Computed values

DFT-LDA run on Gd2S3-type Y2O3 (remark: doubtful: it includes the strain energy of another functional's geometry) finished: energy relative to the Ia-3 phase = 49.15 meV/atom